DFT results

Task: estimate the LDA result for the cation-first GaAs/Ga$_3$InAs$_4$ interface with Ga$_3$InAs$_4$ under +0.3% strain (remark: positive if it keeps its carrier in the second material).
Answer: conduction band discontinuity 0.123 eV

Task: estimate the PBE result for the anion-first junction between AlIn$_3$P$_4$ and underlying AlGa$_3$As$_2$Sb$_2$ held at −0.5% strain (remark: positive if it keeps its carrier in the second material).
Answer: conduction band discontinuity 0.323 eV

Q: What does HSE06 with PBE spin-orbit shift and PBE potential alignment give for the cation-first Ga$_3$InPAs$_3$/GaAs interface with GaAs under −0.4% strain (remark: positive if it keeps its carrier in the second material)?
A: The conduction band discontinuity is -0.124 eV.

Task: estimate the r²SCAN result for the anion-first junction between In$_4$P$_3$As and underlying In$_2$PAs held at +0% strain (remark: positive if it keeps its carrier in the second material).
Answer: conduction band discontinuity 0.151 eV

Q: What does PBE give for AlGa2InAs4 on Ga3InAs4 at +0.8% strain, cation first (remark: positive if it keeps its carrier in the second material)?
A: The conduction band discontinuity is 0.260 eV.